When a complex of one oxygen vacancy and 2 hydrogen atoms near the interface of Al₂O₃ on GaN(0001) (amorphous Al₂O₃ on GaN(0001) (Ga face), interface no. 1, 1.1 Å from the interface into the Al₂O₃) is calculated with HISS (remark: one site in one model; the passivant doesn't stay bonded at the defect; includes a wider rearrangement of the stack; the same calculation in HSE06 missed its lab check), the transition level above valence band of GaN (+4/+2) is 1.24 eV.
When Sn migration by the vacancy mechanism in zinc-blende GaP [F-43m] (path: the lowest for long-range travel, on Ga's site, paired with a vacancy of Ga, charge -2) is calculated with DFT-HSE06 (remark: a rival form or path lies close; not checked against measurements), the migration volume (positive if pressure raises the barrier) is 0.8 Å³, the slope of the migration barrier with tensile biaxial strain in the (001) plane (minimum over orientations) is -75 meV/%, the slope of the migration barrier with tensile biaxial strain in the (001) plane (maximum over orientations) is 89 meV/%, the slope of the migration barrier with tensile strain under uniaxial stress along [110] (minimum over orientations) is -38 meV/% and the slope of the migration barrier with tensile strain under uniaxial stress along [110] (maximum over orientations) is 61 meV/%.
When W substituting for Zn (W_Zn) in Zn₇MgSe₈ [F4̄3m] (chemically ordered alloy, 4b site, 4 Se neighbors, mean bond length 2.47 Å) is calculated with r2SCAN with HSE06 band edges (remark: such peaks were too low in GaN), the emission peak if radiative (hole capture at charge +1) is 1.00 eV.
We ran r2SCAN+rVV10 on a single Pt adatom on Si(100)-(2×1), with one Cl on each dimer atom (remark: this method missed its lab check on barriers; the adatom is metastable, as it's lower once it enters or rearranges the surface; it may sink or react before it hops) and found that its hopping diffusion barrier in the easiest direction is 0.284 eV and its hopping diffusion barrier in the second easiest direction is 1.005 eV.
We ran rev-vdW-DF2 on the reaction Cu(cyclo[CCHCHCHCH])* → Cu* + cyclo[CCHCHCHCH]* on Cu(111) (remark: this method puts whole depositions too far uphill; an adsorbate's ring lies on the surface, and has nearly left its metal) and found that its reaction energy (each species adsorbed separately) is 0.62 eV.
We ran HISS on an O vacancy near the interface of amorphous SiO2 on β-Ga2O3(-201) (2.9 Å into the β-Ga2O3 from interface 1, at a site bonded to 4 Ga) (remark: one site in one model; not converged with the cell's size; the same calculation in HSE06 missed its lab check) and found that its transition level above valence band of β-Ga2O3 (+2/0) is 3.67 eV and its transition level above valence band of β-Ga2O3 (0/-2) is 4.47 eV.
When the band of the Si-O stretch of OH bonded to Si (mixed with the bend of OH bonded to Si; motion of the slab's own bonds; the lower in wavenumber of 2 such; 3 modes per cell) at the reacting site before the step O-SiMe3* + [AlMe2(OiPr)]2 → O-Al2Me3(OiPr)2* + SiMe4 (earlier: SiMe3(NMe2) binds at O-H and loses NMe2 as HNMe2) on α-cristobalite SiO₂(101) surface with 4.9 single silanol groups per nm² (cell area 1.6 nm²) is calculated with r2SCAN+rVV10 (remark: not checked against measurements), the infrared intensity (per cell, field normal to the surface) is 450 km/mol.
We ran dielectric-dependent r2SCAN hybrid on r2SCAN geometries on substitutional Te on the As site at the As core of the undissociated 60° dislocation in gallium arsenide [F4̄3m] (Burgers vector 1/2⟨110⟩, line along ⟨110⟩, glide plane (111), core structure: glide set, with a 5/7 ring and a single period, one defect per 16.0 Å of line) (remark: the same calculation in r2SCAN missed its lab check in Si; includes the potential of a charged line, which depends on the cell) and found that its binding energy to the dislocation (positive if they attract, charge +1) is 0.37 eV.
When a free-standing 0.41 nm thick (10-11) film of VSi2 [P6222] (9 atomic layers, both faces Si-terminated and cut 0.60 Å above the next Si layer) is calculated with PBEsol on rescaled r2SCAN geometries (remark: not checked against measurements), the excess energy over the bulk crystal (0 K, surplus atoms referred to diamond Si) is 0.837 eV/atom and the excess energy per nominal surface area (0 K, surplus atoms referred to diamond Si) is 2.19 J/m².
When Mg-doped polar orthorhombic ZrO₂ (Pca2₁) with Mg on 6.25% of cation sites and charge-compensating vacancies on 3.12% of O sites (epitaxially strained to the (001) plane of the polar phase at -2% biaxial strain, in its own lowest-energy orientation, single Zr₃₀Mg₂O₆₂ SQS) is calculated with r2SCAN+rVV10, the mean Bader charge of Mg is 1.76 e, the mean Bader charge of Zr is 2.68 e and the mean Bader charge of O is -1.35 e.
We ran optB88-vdW//rev-vdW-DF2 on the reaction Zr(CH3O)* + H* → Zr* + CH3OH* on Al-terminated D023-ZrAl3(110) (remark: the same calculation in rev-vdW-DF2 missed its lab check; the saddle is only one stage's, and another may be higher; DFT didn't follow the whole path) and found that its activation barrier from the separately adsorbed reactants is 2.21 eV.
We ran optB88-vdW//rev-vdW-DF2 on CH₂ on EtCp-precovered Rh(111) (1.9 EtCp/nm²) (surface cell area 1.57 nm²) (remark: the same calculation in rev-vdW-DF2 missed its lab check on clean surfaces) and found that its formation energy (against CH4(g) and H2(g)) is 0.93 eV.
We ran DFT-r2SCAN on a Zn atom (bonded to 4 O; to 5 O without the defect; 2.53 Å from the defect) at an O vacancy holding one H (charge -1; as H on metal; the missing O was bonded to 2 In, 1 Ga and 1 Zn; nearest metals In at 2.0 Å, In at 2.2 Å, Zn at 2.5 Å, Ga at 3.0 Å and Zn at 3.1 Å) in amorphous indium gallium zinc oxide with an atomic ratio of In:Ga:Zn = 2:1:3 (remark: such values missed their lab check; a learned potential made the glass; metals trap two of the electrons, and in HSE06 such forms are almost never as stable as charge +1) and found that its quadrupole coupling C_Q of ⁶⁷Zn is -33.9 MHz and its field-gradient asymmetry η is 0.45.
When Os substituting for Ti (Os_Ti) in rutile (titanium dioxide) (μ_tot(q = +4) = 0 μB, μ_tot(q = +3) = 1 μB) is calculated with DFT-HSE06 (remark: an unsure charge correction; depends on the cell's size; such energies were too low in their lab check), the vertical emission energy if radiative (electron capture at charge +4) is 1.89 eV.
We ran DFT-HSE06 on Sc substituting for Al (Sc_Al) in Al₇BN₈ [Cm] (chemically ordered alloy, 4b site, 4 N neighbors, mean bond length 1.90 Å) and found that its distance from the Sc atom to its nearest neighbour, N (charge +2) is 1.99 Å, its displacement of the Sc atom from the lattice site (charge +2) is 0.58 Å, its distance from the Sc atom to its nearest neighbour, N (charge 0) is 1.99 Å, its displacement of the Sc atom from the lattice site (charge 0) is 0.09 Å, its distance from the Sc atom to its nearest neighbour, N (charge -1) is 2.05 Å and its displacement of the Sc atom from the lattice site (charge -1) is 0.15 Å.
We ran ωB97X-D3(BJ) on the entrance-channel complex of the gas-phase protolysis reaction Pt(acac)2 + (CH₃)₃CNH₂ = Pt((CH₃)₃CNH)(acac) + Hacac (singlet; Hacac: acetylacetone (enol), acac: acetylacetonate) and found that its entropy at 298 K and 1 bar relative to the separated reactants is -169.5 J/(mol K) and its total Hirshfeld charge on the first reactant's atoms is -0.20 e.
When BP (F-43m) with 6.25% of the B atoms replaced by Be (2.7×10²¹ cm⁻³) (periodically doped with neutral impurities, r2SCAN cell parameters from before doping, excluding SOC) is calculated with DFT-r2SCAN (remark: the same calculation in HSE06 missed its lab check), the optical effective mass (undoped host with as many holes in rigid bands) is 0.446 m_e and the unscreened plasma energy (undoped host with as many holes in rigid bands) is 2.88 eV.
We ran r2SCAN+rVV10//rev-vdW-DF2 on CH₂CHCH₂* → CH₂CCH₂* + H* on the Ni-terminated δ-Ni₂Si(100) surface (b < a < c setting) with 1.9 Cl/nm² preadsorbed (surface cell area 1.05 nm²) (remark: the same calculation in rev-vdW-DF2 missed its lab check on clean surfaces' barriers) and found that its activation barrier from the adsorbed reactant is 1.28 eV and its energy of the transition state less that on the clean surface, both relative to the gas is 0.19 eV.
We ran DFT-r2SCAN on AlAs [F-43m] (in shear on (111) along [-1-12], other stresses relaxed) and found that its lowest phonon frequency (over a small supercell's wavevectors without the translations, negative if imaginary, at 21% shear strain) is 2.09 THz and its lowest phonon frequency (over a small supercell's wavevectors without the translations, negative if imaginary, at 28% shear strain) is 1.34 THz.
When W in an interstitial position (Wᵢ) in tetragonal barium titanate is calculated with DD-RSH-CAM (remark: the perfect host is probably unstable at 0 K; a lower state may be missing; spin-orbit coupling matters here, and is left out; less sure for a partly filled d or f shell; the guest may have taken a host atom's site; this method missed its lab check), the transition level above valence band (+3/+2) is 3.63 eV and the transition level below conduction band (+3/+2) is 0.68 eV.
When the band of the antisymmetric C-H stretch of CH3 bonded to Si (the 2nd highest in wavenumber of 3 such; 2 modes per cell) at the reacting site after the step SiMe3(NMe2) → SiMe3* + NMe2* on pristine GaN(101̄0) (cell area 1.0 nm²) is calculated with DFT-PBEsol (remark: the product may have lower forms), the mean length of the stretching bonds is 1.105 Å.
We ran DFT-HSE06 on a H–C defect pair (Hᵢ–C_O) in alpha-alumina (total magnetic moment 0 μB for q = +3 and 1 μB for q = +2, metastable configuration at q = +2) (remark: it has rearranged away from the named sites; one charge is never the lowest (negative U)) and found that its transition level above valence band (+3/+2) is 2.80 eV and its transition level below conduction band (+3/+2) is 5.31 eV.
We ran ωB97M-V//ωB97X-D3(BJ) on the gas-phase oxygen transfer Rh(CH2CHCH2)(CO)2 + N2O → RhO(CH2CHCH2)(CO)2 + N2 (remark: this method missed its lab check on activation energies; part of the path wasn't followed, so the barrier may be higher; a far lower saddle may exist) and found that its activation enthalpy at 298 K (from separated reactants, singlet path) is 183.0 kJ/mol.
We ran r2SCAN ΔSCF on r2SCAN+rVV10 geometries on a Zn atom (bonded to 2 C, and to Ru of the surface) of intact adsorbed ZnMe2 on Ru(0001), with a quarter layer of O in hcp hollows (2×2) (coverage 0.99 per nm²) (remark: its lab check passed, but had no case like this; its calibration, in a metal, may not carry over; at best metastable, as a reacted form is lower) and found that its core-level Zn 2p3/2 binding energy (from the Fermi level, calibrated to one measured line) is 1021.32 eV.